First-principles data

Calculations on a Rh dopant on a Mg site in MgO (magnesium oxide) with DD-RSH-CAM yield a shortest Rh–O separation, defect charge +3 of 1.88 Å, a displacement of Rh from the lattice site in charge state +3 of 0.00 Å, a shortest Rh–O separation, defect charge +2 of 1.97 Å, a displacement of Rh from the lattice site in charge state +2 of 0.01 Å, a shortest Rh–O separation, defect charge +1 of 2.06 Å and a displacement of Rh from the lattice site in charge state +1 of 0.00 Å.
With HSE, we obtain for Rh on Ti's site in tetragonal BaTiO3 in P4mm (remark: the perfect host is probably unstable at 0 K) a shortest Rh–O separation, defect charge 0 of 1.98 Å, a displacement of Rh from the lattice site in charge state 0 of 0.14 Å, a shortest Rh–O separation, defect charge -1 of 2.05 Å, a displacement of Rh from the lattice site in charge state -1 of 0.14 Å, a shortest Rh–O separation, defect charge -2 of 2.08 Å and a displacement of Rh from the lattice site in charge state -2 of 0.13 Å.
With DD-RSH-CAM, we obtain for Rh on Zr's site in monoclinic ZrO2 in P21/c a shortest Rh–O separation, defect charge 0 of 1.90 Å, a displacement of Rh from the lattice site in charge state 0 of 0.26 Å, a shortest Rh–O separation, defect charge -1 of 1.96 Å, a displacement of Rh from the lattice site in charge state -1 of 0.31 Å, a shortest Rh–O separation, defect charge -2 of 2.01 Å and a displacement of Rh from the lattice site in charge state -2 of 0.34 Å.
Calculations on Rh on In's site in ZnInGaO4 in R3m with HSE yield a shortest Rh–O separation, defect charge +2 of 1.88 Å, a displacement of Rh from the lattice site in charge state +2 of 0.02 Å, a shortest Rh–O separation, defect charge +1 of 1.99 Å, a displacement of Rh from the lattice site in charge state +1 of 0.02 Å, a shortest Rh–O separation, defect charge 0 of 2.07 Å and a displacement of Rh from the lattice site in charge state 0 of 0.02 Å.
Calculations on a Rh dopant on a La site in A-La2O3 with r²SCAN yield a shortest Rh–O separation, defect charge -2 of 2.06 Å, a displacement of Rh from the lattice site in charge state -2 of 1.24 Å, a shortest Rh–O separation, defect charge -4 of 2.05 Å and a displacement of Rh from the lattice site in charge state -4 of 1.32 Å.
With DD-RSH-CAM, we obtain for Rh on Al's site in α-Al2O3 in R-3c a shortest Rh–O separation, defect charge +1 of 1.93 Å, a displacement of Rh from the lattice site in charge state +1 of 0.06 Å, a shortest Rh–O separation, defect charge 0 of 1.99 Å, a displacement of Rh from the lattice site in charge state 0 of 0.07 Å, a shortest Rh–O separation, defect charge -1 of 2.03 Å and a displacement of Rh from the lattice site in charge state -1 of 0.02 Å.